Calculated properties

crystal, system, method, remark, number of free carriers per dopant atom in the host bands
β-Ga2O3 (C2/m) with Re on 4.17% of the Ga sites (1.6×10²¹ cm⁻³), "periodic array of neutral dopants, site beside 6 O, at the undoped r2SCAN lattice, site symmetry m, no spin-orbit coupling", HSE06 on r2SCAN geometries, not checked against measurements; one dopant per cell can't show mixed charge states, 0.00
nitrogen-doped SiGe (F-43m) with a dopant concentration of 2.2×10²⁰ atoms/cm³ (0.926% of the germanium replaced), "ordered alloy, neutral dopants in a periodic supercell, undoped r2SCAN lattice parameters, 3m site symmetry, without SOC", LAK on r2SCAN geometries, not checked against measurements; one dopant per cell can't show mixed charge states, 0.00
2H-MoS2 (space group P63/mmc) with Fe replacing 4.17% of the Mo atoms (7.7×10²⁰ cm⁻³), "bulk, supercell with neutral dopants, fixed undoped r2SCAN+rVV10 lattice, Wyckoff site symmetry mm2, spin-orbit coupling omitted", LAK on r2SCAN+rVV10 geometries, "not checked against measurements; another form is close in energy, and other methods may prefer it; one dopant per cell can't show mixed charge states", 0.00
"substitutionally doped 2H-MoS2 (P63/mmc, F on S, site fraction 6.25%, N_F = 2.3×10²¹ cm⁻³)", "bulk layered, fixed cell of the undoped crystal (r2SCAN+rVV10), periodic neutral dopants, mirror-only m site, SOC excluded", LAK on r2SCAN+rVV10 geometries, "not checked against measurements; another form is close in energy, and other methods may prefer it; one dopant per cell can't show mixed charge states", 0.00